Simulation summary

- CaHgF4 (space group Cmmm): PBEsol calculated lowest direct band-gap energy E_dir 2.661 eV